{"compound": "TiNi2Zn", "space_group": "P4/mmm", "method": "BEEF-vdW", "density of states N(E) averaged over approximately EF ± 0.2 eV [states/eV per atom]": 0.847, "mean Fermi velocity ⟨vF⟩ [10⁵ m/s]": 3.048}
{"compound": "tetragonal Mg2Sc2Ti intermetallic", "space_group": "I4/mmm", "system": "+1.5% shear strain between [001] and [110]", "method": "DFT-PBEsol", "density of states N(E) averaged over approximately EF ± 0.2 eV [states/eV per atom]": 0.871, "total energy per atom referenced to zero strain [meV/atom]": 0.893, "τ_shear [GPa]": 0.893}
{"compound": "tetragonal CoAl5 intermetallic", "space_group": "P4/mmm", "system": "on the lattice of AgAl5", "method": "DFT-PBEsol", "density of states N(E) averaged over approximately EF ± 0.2 eV [states/eV per atom]": 0.489}
{"compound": "trigonal calcium magnesium palladium silicide CaMgPd2Si2", "space_group": "P-3m1", "system": "+1% uniaxial strain along [11-20], other dimensions held", "method": "SCAN+rVV10", "density of states N(E) averaged over approximately EF ± 0.2 eV [states/eV per atom]": 0.380}
{"compound": "rhombohedral Hf3Zr3PtPd intermetallic", "space_group": "R3", "method": "DFT (LDA)", "density of states N(E) averaged over approximately EF ± 0.2 eV [states/eV per atom]": 1.179}
{"compound": "tetragonal YTiPt6 intermetallic", "space_group": "P4/mmm", "method": "v2-sregTM", "density of states N(E) averaged over approximately EF ± 0.2 eV [states/eV per atom]": 0.475}
{"compound": "rhombohedral aluminum indium sulfide AlInS2", "space_group": "R-3m", "method": "DFT-PBEsol", "density of states N(E) averaged over approximately EF ± 0.2 eV [states/eV per atom]": 0.096, "VRH shear modulus G [GPa]": 25.65, "Young's modulus (Voigt–Reuss–Hill average) [GPa]": 67.79, "c11 [GPa]": 118.5, "c12 [GPa]": 36.93, "c13 [GPa]": 34.28}
{"compound": "rhombohedral In2Al2P3Sb", "space_group": "R3m", "system": "-3% biaxial strain in the (11-20) plane", "method": "DFT-PBEsol", "density of states N(E) averaged over approximately EF ± 0.2 eV [states/eV per atom]": 0.087, "total energy per atom referenced to zero strain [meV/atom]": 16.42, "mean in-plane stress σ∥ (positive = tensile) [GPa]": -3.520}
{"compound": "hexagonal Sc3RuCoGa4 intermetallic", "space_group": "P-6", "method": "WC", "density of states N(E) averaged over approximately EF ± 0.2 eV [states/eV per atom]": 0.609}
{"compound": "orthorhombic Ge3Se2S", "space_group": "Amm2", "system": "+1.6% biaxial strain in the (001) plane", "method": "r²SCAN+rVV10", "density of states N(E) averaged over approximately EF ± 0.2 eV [states/eV per atom]": 0.061, "total energy per atom referenced to zero strain [meV/atom]": 2.479, "mean in-plane stress σ∥ (positive = tensile) [GPa]": 1.132}
{"compound": "orthorhombic strontium molybdenum trioxide", "space_group": "Imma", "system": "+4.5% shear strain between [100] and [001]", "method": "rev-vdW-DF2", "remark": "doubtful", "density of states N(E) averaged over approximately EF ± 0.2 eV [states/eV per atom]": 0.410}
{"compound": "orthorhombic ruthenium palladium nickel boride RuPdNi2B2", "space_group": "Fmm2", "method": "DFT (r2SCAN)", "remark": "doubtful: the average over energy may be far from the value at the Fermi level itself, and can even change the other way", "density of states N(E) averaged over approximately EF ± 0.2 eV [states/eV per atom]": 0.492}
{"compound": "tetragonal Co3AgAl4 intermetallic", "space_group": "P4/mmm", "method": "HSE12s", "remark": "doubtful: the k-mesh, or the interpolation on it, may be too coarse", "density of states N(E) averaged over approximately EF ± 0.2 eV [states/eV per atom]": 0.234}
{"compound": "tetragonal VCr2Mn3 intermetallic", "space_group": "P4/mmm", "system": "+2.25% shear strain between [001] and [110]", "method": "DFT-PBEsol", "density of states N(E) averaged over approximately EF ± 0.2 eV [states/eV per atom]": 1.339, "total energy per atom referenced to zero strain [meV/atom]": 1.954, "τ_shear [GPa]": 2.525}
{"compound": "Sc4CdCu2Zn", "space_group": "R-3m", "system": "-0.75% biaxial strain in the (0001) plane", "method": "hybrid DFT (HSE06)", "density of states N(E) averaged over approximately EF ± 0.2 eV [states/eV per atom]": 0.568, "total energy per atom referenced to zero strain [meV/atom]": 1.171, "mean in-plane stress σ∥ (positive = tensile) [GPa]": -1.401}
{"compound": "Ca2PtPdPb4", "space_group": "Amm2", "system": "on the lattice of Ba2PtPdPb4", "method": "DFT-PBEsol", "density of states N(E) averaged over approximately EF ± 0.2 eV [states/eV per atom]": 0.454}